Calculated properties

## BAs, Ge substituting for As in a sheet, 1 in 16
PBEsol results
remark: doubtful
total magnetization of the cell: 0.500 μB
highest spin moment of any atom: 0.021 μB

## Pd<sub>3</sub>Pt<sub>3</sub>Si<sub>2</sub>Ge (Pm)
PET-OMat-S (machine-learned potential) results
G<sub>H</sub>: 50.92 GPa
VRH-averaged elastic modulus E: 139.7 GPa
frequency of the highest optical mode at Γ in the computed cell: 348.3 cm^-1
alloy formation enthalpy from the P1 parent compounds PdPtGe and PdPtSi: -8.633 meV per atom
Hill-averaged Poisson ratio: 0.372
isotropic aggregate V<sub>P</sub>: 4.431 km/s

## Ta<sub>3</sub>NbO<sub>10</sub> (tantalum niobium oxide) (Cm), N at the O position (NO) (site 4 of 8), N doping level: 5%
PBE results
length of lattice vector a: 7.774 Å
b: 7.782 Å
c: 6.855 Å
⟨d<sub>NN</sub>⟩ (dopant site, 2-fold coordination): 2.018 Å
atomic volume change ΔΩ/Ω<sub>0</sub>: 0.551 %

## marcasite iron disulphide (Pnnm), (010) slab, 8.1 Å thin film
PBE results
remark: doubtful
E<sub>surf</sub>: 1.19 J/m²

## 4H-ZnS (P63mc), Ga substituting for Zn (site 1 of 2), 1 in 16
MACE-MPA-0 (machine-learned potential) results
ΔE<sub>sub</sub>: 0.45 eV

## molybdenum(IV) sulfide, neutral S on the Mo site (SMo) in a sheet, +1.5% in-plane biaxial strain, 36-atom supercell, S-rich conditions
PW91 results
remark: doubtful: it includes the strain energy of another functional's geometry
ΔE<sub>f</sub>: 3.70 eV

## YScB<sub>4</sub> (yttrium scandium boride) (Immm)
MACE-MPA-0 (machine-learned potential) results
transverse sound velocity v<sub>t</sub> of the polycrystalline aggregate: 5.781 km/s
Debye temperature derived from elastic moduli: 854.5 K

## Cs<sub>6</sub>OBr<sub>3</sub>Cl (R-3c)
PBEsol results
bulk modulus B<sub>0</sub>: 12 GPa